PBEsol ΔSCF on r²SCAN geometries gives substitutional Se in diamond (carbon) (charge 0, atom: Se with 7 C at 1.83 to 2.38 Å, part of the defect) (remark: such values missed their lab check, which had only other elements) a Se 3d core-level binding energy shift relative to substitutional Se on the C site in charge state +2 of -4.68 eV. HSE06 ΔSCF on r²SCAN geometries predicts that substitutional Sn complexed with substitutional Se in diamond cubic silicon in No. 227 (charge +2, atom: Se with 3 Si at 2.48 Å and 1 Sn at 2.74 Å, part of the defect) (remark: such values missed their lab check, which had only other elements; one k-point can split like atoms by about 0.3 eV; less sure, as charge may have moved towards the hole) has a Se 3d core-level binding energy shift relative to substitutional Se on the Si site in charge state 0 of 1.25 eV. r²SCAN ΔSCF predicts that H in an interstitial position in 2H-tungsten diselenide (2H polytype, at the measured lattice, charge +1, atom: Se with 3 W at 2.53 to 2.55 Å, 2.6 Å from the defect) (remark: such values missed their lab check, which had only other elements) has a Se 3d core-level shift (CLS) referenced to the ideal bulk crystal of 0.46 eV, a Se 3d BE shift due to initial-state effects, relative to the perfect lattice of 0.50 eV and a final-state relaxation contribution to the Se 3d BE shift from the perfect-lattice value of -0.04 eV. r²SCAN ΔSCF predicts that a Se substitutional on O in InGaZnO4 (IGZO) in No. 10 (Ga and Zn ordered in rows, charge +4, on the O site with 1 Ga at 1.94 Å and 3 In at 2.21 to 2.23 Å, atom: Se with 2 O at 1.78 to 1.85 Å, 3 In at 2.52 to 3.09 Å, 1 Ga at 2.77 Å and 1 Zn at 2.83 Å, part of the defect) (remark: such values missed their lab check, which had only other elements) has a Se 3d core-level binding energy shift relative to substitutional Se on the O site in charge state 0 of 4.64 eV, a Se 3d initial-state CLS vs. Se_O (q = 0) of 4.56 eV and a Se 3d XPS shift due to final-state effects (referenced to selenium substituting for oxygen in the 0 charge state) of 0.08 eV. r²SCAN ΔSCF on HSE06+D3(BJ) geometries gives a Se atom (bonded to 3 W at 2.50 to 2.55 Å; 3.1 Å from the defect's centre; 1.7 Å into the monolayer WSe2 from the interface) at a Se vacancy (charge -1; spin moment 1 μB; 1.6 Å into the monolayer WSe2 from the interface) in a stack of non-crystalline HfO2 on top of a single WSe2 monolayer (remark: atoms' shifts narrowly missed their lab check; one small model of the interface; the mean of any spin-split line) a core-level Se 3d binding-energy shift (relative to the mean line inside the monolayer WSe2 without the defect) of -0.33 eV. r²SCAN ΔSCF predicts that substitutional Se in diamond-cubic germanium in No. 227 (at the measured lattice, charge +2, atom: Se with 4 Ge at 2.59 to 2.60 Å, part of the defect) (remark: such values missed their lab check, which had only other elements; one k-point can split like atoms by about 0.3 eV; less sure, as charge may have moved towards the hole) has a Se 3d core-level binding energy shift relative to substitutional Se on the Ge site in charge state 0 of 0.96 eV and a Se 3d XPS shift due to final-state effects (referenced to selenium substituting for germanium in the 0 charge state) of 0.10 eV. PBEsol ΔSCF on r²SCAN geometries gives a Se substitutional on O in B4 zinc(II) oxide (charge +2, atom: Se with 1 O at 1.94 Å and 4 Zn at 2.39 to 2.61 Å, part of the defect) (remark: such values missed their lab check, which had only other elements; less sure, as charge may have moved towards the hole) a Se 3d core-level binding energy shift relative to substitutional Se on the O site in charge state 0 of 2.14 eV.